Simulation summary

Calculations on a neutral Ta-site vacancy (v(Ta)) (15-fold site) in hexagonal Ta4V3 (P6/mmm, hexagonal) (28-atom simulation cell) with r2SCAN+SOC yield an average DOS within approximately ±0.4 eV of the Fermi level of 1.038 states/eV per atom.
Calculations on tetragonal MnCoNi2 (P4/mmm, tetragonal) with LDA (remark: doubtful: it includes the strain energy of another functional's geometry) yield a ΔEf of 0.03 eV atom⁻¹.
With PBEsol, we obtain for a (110) slab of monoclinic Ru2Co2NiSi10 (C2/m, monoclinic) (film thickness 9.1 Å) an E_surf of 1.92 J/m².
With HSE12s, we obtain for a (10-10) slab of hexagonal CaHgSn (P6_3mc, hexagonal) (film thickness 16.6 Å) an average DOS within approximately ±0.2 eV of the Fermi level of 0.262 states/eV per atom.
Calculations on rhombohedral Pd3AuP8 (R-3, rhombohedral) with HSE06 yield an average DOS within approximately ±0.4 eV of the Fermi level of 0.298 states/eV per atom, a Voigt–Reuss–Hill shear modulus of 76.65 GPa, a Young's modulus E in the Hill approximation of 196.6 GPa, a c11 of 244.0 GPa, a c12 of 93.43 GPa and a c13 of 112.8 GPa.
Calculations on a (110) slab of tetragonal Hf2Au3 (I4/mmm, tetragonal) (film thickness 7.3 Å) with HISS yield an average DOS within approximately ±0.2 eV of the Fermi level of 0.524 states/eV per atom.
Calculations on the (10-10) surface of PdNiSn2 (P-3m1) (6.9 Å film) with AM05 yield a work function φ of 4.03 eV.
Calculations on tetragonal TiVC (I-4m2, tetragonal) with PBEsol (remark: without LO-TO splitting) yield an ω_max(Γ) of 741 cm-1.